Simulation summary

Formula & Symmetry & Theory & Formation energy per atom [eV per atom] & experiment \\
\hline
rhombohedral RbBe$_2$(BO$_3$)F$_2$ & R32 & r2SCAN+rVV10 & -3.07 & - \\
orthorhombic Mo$_2$NiB$_2$ & - & r2SCAN & -0.50 & - \\
tetragonal Ba$_2$CaWO$_6$ & I4/m & r2SCAN & -3.07 & - \\
orthorhombic Ca$_2$MnS$_3$ & Pnma & r2SCAN+rVV10 & -1.94 & - \\
orthorhombic Cs$_2$HfTe$_3$ & Cmcm & r2SCAN & -1.25 & - \\
tetragonal CdBeSe$_2$ & I$\bar{4}$2d & r2SCAN & -0.82 & - \\
orthorhombic Y$_2$AlSi$_2$ & Immm & r2SCAN & -0.77 & - \\
tetragonal ScTi$_4$N$_4$ & I4/m & r2SCAN & -1.82 & - \\
tetragonal Pt$_2$AgGa & P4/mmm & r2SCAN & -0.43 & - \\
orthorhombic Dy$_3$Rh$_2$In$_3$ & Cmcm & r2SCAN+rVV10 & -0.73 & - \\
orthorhombic NaLuTi$_2$O$_6$ & Pmn2$_1$ & r2SCAN & -3.30 & - \\
monoclinic Cu$_2$GeTe$_2$Se & Cc & r2SCAN & -0.15 & - \\
tetragonal BaTiO$_3$ & - & r2SCAN+rVV10 & -3.49 & formation enthalpy = -1659.8 kJ/mol, or -3.4405 eV/atom (298 K) \\
tetragonal ordered CaSn$_{0.5}$Si$_{0.5}$As$_2$ & I$\bar{4}$ & r2SCAN+rVV10 & -0.65 & - \\
rhombohedral Y$_2$GeCl$_2$ & R$\bar{3}$m & r2SCAN+D4 & -1.95 & - \\
MgFeTi4O10 & Amm2 & r2SCAN & -3.06 & - \\
BaSr2Mn2Si4O14 & C2 & r2SCAN & -2.99 & - \\
trigonal GeTe$_2$ & P$\bar{3}$m1 & optB86b-vdW & 0.01 & - \\
trigonal CuNb$_2$CS$_2$ & P3m1 & r2SCAN & -0.86 & - \\
tetragonal ordered AgIn$_{0.5}$Ga$_{0.5}$S$_2$ & I$\bar{4}$ & r2SCANh & -0.64 & - \\
monoclinic InAsSe & Pm & r2SCAN+rVV10 & -0.38 & - \\
orthorhombic ScHf$_5$Si$_4$ & Amm2 & r2SCAN & -0.81 & - \\
B4C & Cm & r2SCAN & -0.13 & B4C (R-3m): formation enthalpy = -71.1 kJ/mol (298.15 K) \\
tetragonal YPt$_5$Al$_2$ & I4/mmm & r2SCAN & -1.14 & - \\
orthorhombic Zr$_3$ZnS & Cmcm & r2SCAN & -0.88 & - \\
tetragonal PrMn$_2$Si$_2$ & I4/mmm & r2SCAN & -0.61 & - \\
monoclinic Sb$_8$S$_3$ & P2$_1$/m & rev-vdW-DF2 & -0.10 & - \\
Sn2Te5 & C2/m & r2SCAN & -0.10 & - \\
orthorhombic Hf$_3$Cu$_4$Ga$_4$ & Immm & r2SCAN & -0.41 & - \\
triclinic Sr$_4$ZrN$_4$ & P$\bar{1}$ & r2SCAN+rVV10 & -1.18 & - \\
orthorhombic YGaS$_3$ & Ama2 & r2SCAN+rVV10 & -1.56 & - \\
Pd5B2 & C2/c & r2SCAN & -0.26 & formation enthalpy = -179.3 kJ/mol, or -0.2655 eV/atom (Mn5C2 type) \\